HISS gives a (101̄0) slab of Ac1 H1 O1 in No. 166 (3.6 Å thin film) an EA of 1.51 eV.

hybrid DFT (HSE06) gives a (001) slab of Bi1 Lu1 O4 in No. 13 (10.8 Å thin film) an EA of 6.03 eV.